Mg2SiO5H2 (P31m, no. 157)
functional: HSE06
calculated E_gap: 5.6 eV

W9C (P4/mnc, no. 128)
functional: r2SCAN
volumetric mass density: 18.37 g/cm3
ΔE vs. competing phases: 268 meV/atom
cohesive energy: 7.70 eV per atom
density of states at the Fermi energy: 0.63 per eV per atom

ZnCo (P4/mmm, no. 123)
functional: r2SCAN
magnetization μ_0M (r2SCAN): 0.00 T

Bi2Zr5As (Pnma, no. 62), without spin polarization
functional: r2SCAN+rVV10
volumetric mass density: 8.88 g/cm3
cohesive energy: 5.48 eV per atom
density of states at the Fermi energy: 0.702 per eV per atom

ReTi2LaBaKO9 (P4mm, no. 99)
functional: r2SCAN+U
net spin moment: 0.0 μ_B/atom

LuB3O6 (Ibam)
functional: DD-r2SCANH with spin-orbit coupling
DD-r²SCANH E_g(min. direct) − E_g(fundamental): 0.28 eV

Ni3V5Hf2 (Pmma, no. 51)
functional: r2SCAN
volumetric mass density: 9.28 g/cm3
ΔE vs. competing phases: 50 meV/atom
cohesive energy: 5.22 eV per atom
density of states at the Fermi energy: 0.79 per eV per atom

K3Na(SeS)(CO3) (P3)
functional: HSEsol
calculated E_gap: 2.9 eV

Fe2TlCsO4 (P1, no. 1)
functional: r2SCAN+rVV10, by a search for non-collinear orders
total magnetic moment allowing for noncollinear order: 0.00 μB per formula unit

LaAu3C3 (P2/m)
functional: r2SCAN
ΔE_f: 0.2 eV per atom

TaO5N (C2/c, no. 15)
functional: r2SCAN+rVV10
net spin moment: 0.0 μ_B/atom

Sr3Fe3N5 (P-1)
functional: r2SCAN
mean atomic volume: 15 Å³/atom